## monoclinic copper mercury thallium telluride CuHgTlTe3 (space group Cm, no. 8), on the lattice of CuHgInTe3
B3PW91 results
remark: doubtful: the k-mesh, or the interpolation on it, may be too coarse
calculated minimum direct band gap: 0.195 eV

## orthorhombic potassium oxide K2O (space group Pnma, no. 62)
HSE results
calculated minimum direct band gap: 3.669 eV

## orthorhombic tin cadmium selenide SnCdSe2 (space group Pmmn, no. 59), on the lattice of SnZnSe2
rVV10 results
reflectivity at 589 nm: 51.59 %
index of refraction at 589 nm: 4.334
index of refraction at 193 nm: 1.214
optical extinction coefficient at a wavelength of 193 nm: 1.831

## orthorhombic Zr-Pt compound Zr2Pt (space group Immm, no. 71)
r²SCAN results
DOS near EF (about ±0.4 eV): 0.561 states/eV per atom
highest Γ-point phonon frequency of the simulation cell: 235.7 cm^-1

## BaSrMgAs2 (space group Cmc21)
r²SCAN results
remark: without LO-TO splitting
top zone-centre optical mode: 270 cm^-1

## tetragonal Co-Al compound CoAl4 (space group I4/mmm, no. 139)
optB88-vdW results
DOS near EF (about ±0.2 eV): 0.422 states/eV per atom

## cubic Mg-Y-Ag compound Mg2YAg (space group F-43m, no. 216)
SevenNet-l3i5 (machine-learned potential) results
volume per atom: 23 A^3/atom

## cubic Ra2YAsO6 (space group Fm-3m, no. 225)
GGA-PBEsol results
volume per atom: 14 A^3/atom

## VRuAuZn (space group F-43m)
GGA-PBEsol results
lowest optical-branch frequency at the BZ center (negative for an imaginary mode): 117.8 cm^-1

## tetragonal cadmium cobalt phosphide CdCo2P2 (space group I4/mmm, no. 139)
r2SCAN+rVV10 results
DOS near EF (about ±0.2 eV): 0.593 states/eV per atom

## tetragonal rubidium iron iridium arsenide RbFeIrAs2 (space group I-4m2, no. 119)
optB88-vdW results
remark: doubtful
volume per atom: 22 A^3/atom

## monoclinic PbHg3TeSe3 (space group Cm, no. 8), on the lattice of CdHg3TeSe3
GGA-PBEsol results
calculated minimum direct band gap: 0.775 eV

## tetragonal yttrium nickel copper carbide Y2NiCuC (space group P4/mmm, no. 123)
MACE-MPA-0 (machine-learned potential) results
remark: without LO-TO splitting
top zone-centre optical mode: 802 cm^-1

## tetragonal GePb4C4Sn (space group I-4, no. 82)
PET-OMAD-S (machine-learned potential) results
elastic tensor component C44: 50.40 GPa
highest Γ-point phonon frequency of the simulation cell: 538.6 cm^-1
isotropic Poisson ratio (VRH): 0.291
speed of sound (longitudinal, polycrystalline): 3.884 km s⁻¹
transverse sound velocity vt of the polycrystalline aggregate: 2.108 km s⁻¹
ΘD (elastic): 258.7 K

## tetragonal SiP (space group I4mm, no. 107)
optB88-vdW results
DOS near EF (about ±0.2 eV): 0.196 states/eV per atom
Fermi-surface average of vF: 14.61 10⁵ m/s
ħω_p (directional average): 8.016 eV
bare in-plane plasma frequency ωp,ab: 9.556 eV
c-axis Drude plasma frequency: 3.188 eV
⟨ρλ⟩ (orientational average): 11.00 10⁻¹⁶ Ω m²

## CuZr2N (space group R3m)
PET-OMat-S (machine-learned potential) results
volume per atom: 16 A^3/atom

## L10 CrPt (space group P4/mmm)
HSE results
calculated bandgap energy: 0.0 eV

## trigonal As5P3 (space group P3m1, no. 156), +1% uniaxial strain along [11-20]
r2SCAN+D3(BJ) results
volume per atom: 23 A^3/atom

## trigonal indium aluminum arsenide In3AlAs4 (space group P3m1, no. 156), +1.5% biaxial strain in the (0001) plane
HSE results
(0001) out-of-plane strain: -0.731 %

## rhombohedral calcium lanthanum titanium oxide CaLa2TiO6 (space group R-3, no. 148)
GGA-PBEsol results
lowest optical-branch frequency at the BZ center (negative for an imaginary mode): 56.16 cm^-1

## tetragonal Hf-Sc-Ta-Ga compound HfSc3Ta4Ga4 (space group I4mm, no. 107), -3% uniaxial strain along [100]
HSE results
remark: doubtful
elastic strain energy: 16.21 meV/atom

## tetragonal magnesium indium aluminum selenide MgInAlSe4 (space group I-4, no. 82)
r²SCAN results
remark: doubtful
hole effective mass (harmonic mean over directions): 1.469 mₑ

## trigonal PbCd2SSe2 (space group P-3m1, no. 164)
LDA results
remark: doubtful: it includes the strain energy of another functional's geometry
E_f: -0.5 eV atom⁻¹

## tetragonal calcium platinum nitride CaPtN (space group P4/mmm, no. 123)
r²SCAN results
volume per atom: 17 A^3/atom